Computed values

Formula; Symmetry; Case; Theory; Remark; Result
WMoGe₂Si₂; P4mm, no. 99; (1 1 0) face, 4.6 Å slab; PBE; -; N(E) within ~0.2 eV of EF 0.795 states/eV per atom
bcc wolfram; -; (1 1 1) face, 5.5 Å slab; LDA; -; N(E) within ~0.2 eV of EF 0.838 states/eV per atom
AgAl intermetallic; R-3m, no. 166; -; PBEsol; -; N(E) within ~0.2 eV of EF 0.345 states/eV per atom
CoFe intermetallic; P-6m2, no. 187; (11-20) face, 6.1 Å slab; r2SCAN; doubtful; N(E) within ~0.2 eV of EF 2.270 states/eV per atom
PbGa₂GeTe₂; C2/m, no. 12; isolated sheet, 2L; rev-vdW-DF2; -; N(E) within ~0.2 eV of EF 0.079 states/eV per atom
SrNiO₂ (strontium nickel oxide); Cmcm, no. 63; -; PBEsol; -; "N(E) within ~0.2 eV of EF 0.413 states/eV per atom; spin polarization near the Fermi level -35.38 %; largest single-site spin moment (m_max) 0.314 μ_B"
molybdenum digermanide; Pnma, no. 62; (0 0 1) face, 8.5 Å slab; PBE; -; N(E) within ~0.2 eV of EF 0.528 states/eV per atom
yttrium monochloride; R-3m, no. 166; -; r2SCAN+rVV10; -; "N(E) within ~0.2 eV of EF 1.705 states/eV per atom; average Fermi velocity 0.963 10⁵ m/s"
TaWC (tantalum tungsten carbide); P3m1, no. 156; (11-20) face, 7.7 Å slab; PBE; -; N(E) within ~0.2 eV of EF 0.711 states/eV per atom
titanium monosilicide; -; (100) thin film, thickness of about 10 Å, with substitution of the outermost Si by C; WC; -; N(E) within ~0.2 eV of EF 0.443 states/eV per atom
L1₁-ordered PtCu; -; (10-10) face, 3.9 Å slab; PBE; -; N(E) within ~0.2 eV of EF 0.870 states/eV per atom
Ti₂Ni₂GeSi; Pmn2₁, no. 31; (1 0 0) face, 3.7 Å slab; optB88-vdW; -; N(E) within ~0.2 eV of EF 0.884 states/eV per atom
NiFe intermetallic; C2/m, no. 12; (1 0 0) face, 4.1 Å slab; r2SCAN; -; "N(E) within ~0.2 eV of EF 1.090 states/eV per atom; spin polarization near the Fermi level -71.83 %"
Ru₂CoNi intermetallic; Pmmm, no. 47; -; PBE; -; "N(E) within ~0.2 eV of EF 1.221 states/eV per atom; average Fermi velocity 3.637 10⁵ m/s; spin polarization near the Fermi level -6.23 %; largest single-site spin moment (m_max) 1.037 μ_B"
NbSeTe; P6₃mc, no. 186; -; LDA; -; N(E) within ~0.2 eV of EF 1.016 states/eV per atom
ZrTaCN; R3m, no. 160; (11-20) face, 6.4 Å slab; PBE; -; N(E) within ~0.2 eV of EF 0.435 states/eV per atom
AuCu₂Sn intermetallic; Ama2, no. 40; (1 0 0) face, 8.7 Å slab; PBE; -; N(E) within ~0.2 eV of EF 0.262 states/eV per atom
MnRhP₄ (manganese rhodium phosphide); P2/m, no. 10; (1 1 0) face, 7.3 Å slab; r2SCAN; doubtful; N(E) within ~0.2 eV of EF 0.571 states/eV per atom
TiNbSi2; Immm; (100) surface, 5.4 Å film; PBEsol; -; N(E) within ~0.2 eV of EF 0.903 states/eV per atom
titanium(II) hydride; -; (111) thin film, thickness of about 10 Å, with substitution of the outermost H by Br; LDA; -; N(E) within ~0.2 eV of EF 0.493 states/eV per atom
Li4CaMgSi2; R3m; -; PBE; -; N(E) within ~0.2 eV of EF 0.165 states/eV per atom
PdNi intermetallic; P-3m1, no. 164; (10-10) face, 6.9 Å slab; LDA; -; "N(E) within ~0.2 eV of EF 1.791 states/eV per atom; spin polarization near the Fermi level -69.94 %; largest single-site spin moment (m_max) 0.814 μ_B"
ordered Ba₀.₂Sr₀.₈; R-3m, no. 166; (0001) face, 17.2 Å slab; PBEsol; -; N(E) within ~0.2 eV of EF 1.636 states/eV per atom
Fe4SeTe3; Amm2; -; PBE+D3(BJ); -; "N(E) within ~0.2 eV of EF 0.660 states/eV per atom; spin polarization near the Fermi level 22.62 %; largest single-site spin moment (m_max) 1.949 μ_B"
body-centered cubic molybdenum; -; (1 1 0) face, 15.7 Å slab; LDA; -; N(E) within ~0.2 eV of EF 0.794 states/eV per atom
Ta₂WMoSi₈ (tantalum tungsten molybdenum silicide); Cmm2, no. 35; (0 1 0) face, 4.0 Å slab; PBE; -; N(E) within ~0.2 eV of EF 0.962 states/eV per atom
WSiC₂; P6₃mc, no. 186; -; r2SCAN; -; N(E) within ~0.2 eV of EF 0.446 states/eV per atom
TiMo intermetallic; Cmmm, no. 65; (1 0 0) face, 9.4 Å slab; PBEsol; -; N(E) within ~0.2 eV of EF 1.271 states/eV per atom
C38-type manganese aluminum germanide; -; (1 0 0) face, 3.8 Å slab; optB86b-vdW; -; "N(E) within ~0.2 eV of EF 0.821 states/eV per atom; spin polarization near the Fermi level -34.65 %; largest single-site spin moment (m_max) 2.800 μ_B"
2H-gold; -; -; PBEsol; -; "N(E) within ~0.2 eV of EF 0.301 states/eV per atom; average Fermi velocity 12.87 10⁵ m/s"
PtPdSi₂ (platinum palladium silicide); Pmn2₁, no. 31; (0 1 0) face, 11.1 Å slab; vdW-DF; -; N(E) within ~0.2 eV of EF 0.362 states/eV per atom
CoAgIr intermetallic; Imm2, no. 44; -; PBEsol; -; "N(E) within ~0.2 eV of EF 0.904 states/eV per atom; average Fermi velocity 3.091 10⁵ m/s; spin polarization near the Fermi level -6.92 %; largest single-site spin moment (m_max) 1.588 μ_B"